Simulation summary

Task: estimate the r2SCAN meta-GGA result for NbCo2Pt (P4/mmm).
Answer: electronic DOS in a window of about ±0.2 eV centered on the Fermi energy 0.324 states/eV per atom, average band velocity magnitude at E_F 3.694 10⁵ m/s, near-E_F spin polarization -45.69 % and maximum spin magnetic moment on a single atom 0.802 μB